DFT results

Q: What does scalar-relativistic ωB97M-V give for the K + K system (two neutral atoms in free space) (lowest electronic state found, classical scattering by the repulsive part of the potential, by centre-of-mass energy) (remark: not checked against measurements)?
A: The momentum-transfer cross section (at 100 eV) is 3.86 Å², the momentum-transfer cross section (at 300 eV) is 2.08 Å², the momentum-transfer cross section (at 1000 eV) is 0.940 Å² and the momentum-transfer cross section (at 3000 eV) is 0.407 Å².

Q: What does r2SCAN give for wurtzite AlN with Mg on 18.8% of the cation sites and compensating vacancies on 6.25% of the N sites (stress-free, one quasi-random Al39Mg9N45 cell) (remark: not checked against measurements)?
A: The lattice constant a is 3.180 Å and the lattice constant c is 5.008 Å.

Task: estimate the B2GP-PLYP-D3(BJ)//ωB97X-D3(BJ) result for the gas-phase dissociation C6F12O → i-C3F7 + CF3CF2CO (parent molecule: perfluoro(2-methyl-3-pentanone)) (remark: not checked against measurements).
Answer: bond dissociation energy at 0 K 3.12 eV

Q: What does r2SCAN give for fcc Rh Σ7 (321)[-111] symmetrical tilt boundary containing Al (substituting for Rh 1.9 Å from the boundary plane, one solute atom per 0.81 nm²) (remark: this method missed its lab check)?
A: The segregation energy from a substitutional site in bulk Rh (negative if bound) is 0.06 eV.

Task: estimate the ωB97X-D3(BJ) result for gaseous SiMe(NH2) (name: amido(methyl)silicon).
Answer: Hirshfeld charge on the Si atom 0.18 e, Hirshfeld charge on the methyl ligand -0.12 e and Hirshfeld charge on the amido ligand -0.06 e

Task: estimate the LAK on r2SCAN geometries result for an O atom (bonded to 1 In, 1 Ga and 1 Zn; 3.45 Å from the defect) at interstitial H (charge +1; as a hydroxyl; nearest metals In at 2.4 Å, In at 2.6 Å, Ga at 2.9 Å, Ga at 3.0 Å and Zn at 3.2 Å) in amorphous InGaZnO4 with a low mass density of 5.24 g cm⁻³ (remark: such values missed their lab check; a learned potential made the glass).
Answer: quadrupole coupling C_Q of ¹⁷O 4.85 MHz

Task: estimate the r2SCAN result for an O atom (bonded to 2 In and 2 Zn; 3.75 Å from the defect) at an O vacancy holding one H (charge -1; as H on metal; the missing O was bonded to 2 In and 2 Zn; nearest metals In at 1.6 Å, In at 1.9 Å, In at 2.5 Å, Zn at 2.5 Å and Zn at 2.8 Å) in amorphous InGaZnO_x (In/Ga/Zn molar ratio 5/1/6) (remark: not checked against measurements; a learned potential made the glass; it may ionize in a larger cell; metals trap two of the electrons, and in HSE06 such forms are almost never as stable as charge +1; includes a lasting rearrangement of the glass; without the cell's charged background, about 0.2 eV higher per unit of positive charge; with the core hole its sign may differ).
Answer: initial-state O 1s binding-energy shift (relative to its element's mean in the defect-free film) -0.35 eV and initial-state O 1s binding-energy shift (relative to the same atom without the defect) -0.10 eV

Task: estimate the rev-vdW-DF2 on r2SCAN+rVV10 geometries result for one N2 molecule in amorphous phase of AlN (at one cell's lowest site, centred 1.93 Å from the nearest atom of the undisturbed glass, closest contact N to Al 2.11 Å) (remark: not checked against measurements; a learned potential made the glass; bonds of the glass change; for the intact gas, which may also react with the glass; the gas is partly an ion, which semilocal DFT favours).
Answer: solution energy (from the free gas, negative if bound) 1.70 eV

Task: estimate the HSE06 result for ZrO2:Ge (polar orthorhombic, Pca2_1) with Ge on 3.12% of cation sites and 1.56% of O sites vacant, the vacancies uncompensated (stress-free, one quasi-random Zr31GeO63 cell) (remark: not checked against measurements).
Answer: lattice constant a 5.277 Å, lattice constant b 5.052 Å and lattice constant c 5.097 Å

Q: What does transition-state theory on HSE06-D3(BJ)//r2SCAN+rVV10 with a ωB97M-V cluster correction give for the etch step (*Si)SiH2Cl + HCl(g) → *SiH + SiH2Cl2(g) (HCl breaking the last Si-Si back bond) on Si(111) surface with each topmost Si atom bonded to one H atom (1.15 nm² cell) (remark: r2SCAN+rVV10 missed its lab check on barriers)?
A: The log10 of the rate of crossing the barrier in s⁻¹ (from the gas at 1 Torr, per free site, 25 °C) is -22.4, the log10 of the rate of crossing the barrier in s⁻¹ (from the gas at 1 Torr, per free site, 250 °C) is -11.7, the log10 of the rate of crossing the barrier in s⁻¹ (from the gas at 1 Torr, per free site, 600 °C) is -6.0, the log10 of the rate constant of crossing the barrier in s⁻¹ (from the adsorbed state, 25 °C) is -16.2 and the log10 of the rate constant of crossing the barrier in s⁻¹ (from the adsorbed state, 250 °C) is -4.4.

Task: estimate the r2SCAN+rVV10 + harmonic transition-state theory on rescaled rev-vdW-DF2 geometries and vibrations result for inward diffusion of H at the Cu(100) surface (1.7 H atoms/nm², from its most stable site on the surface to that up to 2.15 Å deep, no tunneling).
Answer: log10 of the rate constant in s⁻¹ (200 °C) -0.1, log10 of the rate constant in s⁻¹ (300 °C) 2.1 and log10 of the rate constant in s⁻¹ (400 °C) 3.7

Task: estimate the HSE06 ΔSCF on r2SCAN+rVV10 geometries result for a C atom (bonded to 2 H and 2 C) of intact adsorbed Si(nPr)(OMe)3 on dehydrated amorphous SiO2 with strained, exposed Si sites and 1.4 free OH/nm² (coverage 0.69 per nm²) (remark: not checked against measurements; one small patch, and a learned potential made the glass; the surface is metastable, as it has a lower form).
Answer: core-level C 1s binding-energy shift (relative to C bonded to 2 H and 2 C in gaseous Si(nPr)(OMe)3) 0.72 eV

Q: What does r2SCAN+rVV10//rev-vdW-DF2 give for MoOCl4* → MoCl4* + O* on Mo(110) already carrying 8.0 × 10¹⁴ Cl adatoms/cm² (1.12 nm² cell) (remark: the same calculation in rev-vdW-DF2 missed its lab check on clean surfaces' barriers; the layer rearranges into a higher form than its reference, and a lower one may exist; it binds differently on the clean surface)?
A: The energy of the transition state less that on the clean surface, both relative to the gas is 5.00 eV.

Q: What does r2SCAN+rVV10 give for Ca:ZrO2 in the antipolar Pbca phase, 3.12 cation% Ca, with compensating V_O on 1.56% of O sites (clamped to the polar phase's (111) plane at +1% biaxial strain, in its own lowest orientation, one quasi-random Zr31CaO63 cell) (remark: not checked against measurements)?
A: The shortest edge of the pseudocubic cell is 5.071 Å, the middle edge of the pseudocubic cell is 5.122 Å and the longest edge of the pseudocubic cell is 5.293 Å.

Q: What does scalar-relativistic r2SCAN give for a pair of neutral Ca and Sr atoms in vacuum (lowest electronic state found, relative to the separate atoms) (remark: not checked against measurements)?
A: The interaction energy (2 Å apart) is 5.183 eV, the interaction energy (2.2 Å apart) is 3.050 eV, the interaction energy (2.4 Å apart) is 1.931 eV, the interaction energy (2.6 Å apart) is 1.299 eV, the interaction energy (2.8 Å apart) is 0.948 eV and the interaction energy (3 Å apart) is 0.541 eV.

Q: What does r2SCAN with spin–orbit coupling give for Ca3Pd2 [R-3, no. 148] (r2SCAN structure)?
A: The ballistic conductance per area (across the (0001) plane) is 0.271 ×10¹⁵ S/m², the ballistic conductance per area (across the (10-10) plane) is 0.224 ×10¹⁵ S/m², the ballistic conductance per area (across the (11-20) plane) is 0.224 ×10¹⁵ S/m² and the ballistic conductance per area (across the (10-11) plane) is 0.232 ×10¹⁵ S/m².

Q: What does HSE06 on r2SCAN+rVV10 geometries give for a freestanding (110)-oriented tetragonal HfO2 (P42/nmc) thin film with a thickness of 6 cation layers (indexed on a 3.6 × 3.6 × 5.2 Å cell, with 2 × (O added as a peroxide) on each face per 26 Å² cell) (remark: not checked against measurements; the k-mesh can miss a band edge)?
A: The electron affinity (from the bulk band edge, mean of both faces) is 2.99 eV.

Task: estimate the r2SCAN result for a Co_i center in 4H-carborundum (net spin 1 μB at charge 0 and 0 μB at charge -1) (remark: one charge is never the lowest (negative U); such energies were too low in their lab check).
Answer: vertical emission energy if radiative (electron capture at charge 0) 0.91 eV, vertical photoionization energy (electron release from charge -1) 1.55 eV, vertical emission energy if radiative (hole capture at charge -1) 1.06 eV and vertical photoionization energy (hole release from charge 0) 1.70 eV

Q: What does r2SCAN-D4/SMD//B3LYP-D4 with no outer waters give for the aqueous conversion of [Au(CH2N5)(H2O)] (linear, singlet, ligand bound by 1 ring N) to [Au(CH3N5)(OH)] (linear, singlet, ligand bound by 1 ring N, protonated at ring N) (balanced by liquid water; ligand, in any protonation state: 5-aminotetrazolate) (remark: not checked against measurements)?
A: The standard Gibbs energy change at 25 °C is -6.5 kJ/mol.

Task: estimate the PBE0-D3(BJ)/SMD//B3LYP-D4 result for the aqueous cleavage of the In-O bond of In(OH)F(H2O)-OIn(OH)2(H2O) (a cluster model of In2O3) by HF2⁻ (3 further explicit waters, etchant at 1 mol/L, a path on which the metal first binds the new group) (remark: this method missed its lab check; includes the metal's uptake of water; the metal may hold too few waters; forms with a further bridge, which can be much lower, were left out).
Answer: Gibbs energy of the reactant complex relative to the separated reactants (25 °C) -57.1 kJ/mol, Gibbs energy of the first transition state relative to the separated reactants (In-F forms and In-O breaks, 25 °C) -14.2 kJ/mol, Gibbs energy of the intermediate relative to the separated reactants (with the bond whole and a new group other than water on the metal, 25 °C) -70.6 kJ/mol and Gibbs energy of the product complex relative to the separated reactants (25 °C) -38.6 kJ/mol

Task: estimate the rev-vdW-DF2 result for SiFN(CH3)2(ads) → N(CH3)2(ads) + SiF(ads) on Mo3Si(110) with Si termination.
Answer: N-Si distance in the transition state (breaking bond) 2.79 Å, magnitude of the transition state's imaginary frequency (rigid slab) 141 cm-1, net Bader charge on the adsorbate in the transition state -0.78 e and zero-point correction to the forward barrier -0.06 eV

Q: What does ωB97X-D3(BJ) give for gaseous GaMeBr⁺ (singlet, cation of: bromo(methyl)gallium)?
A: The zero-point energy is 1.017 eV, the lowest harmonic wavenumber is 115 cm-1 and the highest harmonic wavenumber is 3181 cm-1.

Q: What does PBEsol give for Sc-doped, O-deficient tetragonal Hf0.5Zr0.5O2 (P42/nmc) with Sc on 12.5% of cation sites and compensating vacancies on 3.12% of O sites (clamped to the polar phase's (001) plane at -2% biaxial strain, in its own lowest orientation, one quasi-random Hf14Zr14Sc4O62 cell) (remark: not checked against measurements)?
A: The shortest edge of the pseudocubic cell is 4.937 Å, the middle edge of the pseudocubic cell is 5.105 Å and the longest edge of the pseudocubic cell is 5.143 Å.

Q: What does RPBE on rescaled r2SCAN geometries give for a freestanding NW (wire axis ∥ [111], D = 0.43 nm) of ruthenium monosilicide (RuSi) [Pm-3m, no. 221] (6 atoms per repeat, as Ru3Si3) (remark: not checked against measurements)?
A: The excess energy over the bulk crystal (0 K) is 1.467 eV/atom and the excess energy per nominal surface area (0 K) is 2.01 J/m².

Q: What does LDA on r2SCAN+rVV10 geometries give for an unsupported (011) nanosheet comprising 8 cationic layers of orthorhombic Pca21-ZrO2 (polar axis c, with 1 × (O replaced by NH) on each face per 38 Å² cell, faces named by its polarization as cut) (remark: not checked against measurements)?
A: The energy of the crystal that it was cut from relative to the bulk monoclinic (P21/c) phase is 40.1 meV per cation.

Task: estimate the LDA result for rock-salt MgO with 8 Sr for Mg in 16 formula units (one quasi-random cell, stress-free, space group P1, pseudocubic axes a ≤ b ≤ c) (remark: not checked against measurements; includes local shifts around the defects).
Answer: mean polar displacement of Mg along a 0.062 Å, mean polar displacement of Mg along b 0.034 Å, mean polar displacement of Mg along c 0.083 Å and ionic polarization from formal charges 5.8 μC/cm²

Q: What does r2SCAN+rVV10 give for one NO molecule in amorphous Si-O-C network in which 9% of the atoms are C and none are H (model stoichiometry Si42C10O64) (at one cell's lowest site, centred 3.09 Å from the nearest atom of the undisturbed glass, closest contact N to O 2.90 Å) (remark: not checked against measurements; the glass is a bond-switching model; the search can miss sites where the gas takes an electron or reacts)?
A: The solution energy (from the free gas, negative if bound) is -0.38 eV and the zero-point correction to the solution energy is 0.02 eV.

Task: estimate the r2SCAN-D4//ωB97X-D3(BJ) result for the gas-phase dissociative ionization e⁻ + SiH2(OEt)2 → SiH(OEt)2 + H⁺ + 2 e⁻ (remark: not checked against measurements).
Answer: thermochemical threshold energy at 0 K 17.42 eV

Task: estimate the RPBE//rev-vdW-DF2 result for H(ads) on Ru(0001) with an existing CO coverage of 5.9 nm⁻² (1.02 nm² cell) (remark: the same calculation in rev-vdW-DF2 missed its lab check on clean surfaces).
Answer: formation energy (against H2(g)) -0.34 eV and change in adsorption energy from the clean surface (positive if weaker) 0.13 eV

Task: estimate the rev-vdW-DF2 result for the O-transfer step from adsorbed HCOOH to the W(110) surface, HCOOH* → CHOH* + O* (remark: this method missed its lab check).
Answer: activation barrier from the adsorbed reactant 0.35 eV and energy of the transition state relative to the gas-phase reactant -1.46 eV

Q: What does a collision-limit estimate on PBE0-D3(BJ) give for the gas-phase reaction Li(acnac) → Li + acnac (acnac: 4-methylamino-3-penten-2-onato) (remark: not checked against measurements)?
A: The log10 of an upper bound on the high-pressure rate constant in s⁻¹ (200 °C) is -28.8, the log10 of an upper bound on the high-pressure rate constant in s⁻¹ (300 °C) is -20.8 and the log10 of an upper bound on the high-pressure rate constant in s⁻¹ (400 °C) is -15.2.

Q: What does DD-RSH-CAM give for P on O's site in YAG (Y3Al5O12) [Ia-3d] (remark: an unsure finite-size correction; the host's gap may be too wide; this method missed its lab check)?
A: The transition level above valence band (+5/+3) is 3.86 eV and the transition level below conduction band (+5/+3) is 4.23 eV.